Formula	Space group	Case	Theory	Remark	Result
C3NNb6	R3, #146	point defect V_Nb⁰ (site 1 of 2), 40-atom simulation cell, with respect to the elemental phases	r²SCAN+D3(BJ)	-	E_f 4.61 eV
NbW4CN4	P3m1	-	r²SCAN+SOC	-	density of electronic states g(E) within roughly 0.4 eV on either side of the Fermi level 0.380 states/eV per atom
Ir6TaZr	P4/mmm, #123	point defect Zr_Ir⁰ (site 1 of 2), 32 atoms/cell	r²SCAN+SOC	-	density of electronic states g(E) within roughly 0.4 eV on either side of the Fermi level 0.522 states/eV per atom
Bi2MnTi4 (100) surface	I4/mcm, #140	10.4 Å slab	rMS-RPBEl	doubtful	work function 4.05 eV
Ba2CuPt (11-20) surface	R3m, #160	8.9 Å slab	r²SCAN+SOC	doubtful: it includes the strain energy of another functional's geometry	specific surface energy 0.57 J/m²
C3N2Zr8	C2/m, #12	-	GGA-PBEsol	-	lowest Γ-point phonon frequency excluding acoustic modes (imaginary reported as negative) 162.8 cm^-1
CuGe4Ni2 (10-11) surface	R-3m, #166	9.8 Å slab	r2SCAN meta-GGA	-	specific surface energy 0.95 J/m²
Bi3In4Sb	I4mm, #107	-	HSE06 hybrid DFT	doubtful: it includes the strain energy of another functional's geometry	E_mix (ref. InBi and InSb, both P4/nmm) 2.618 meV atom⁻¹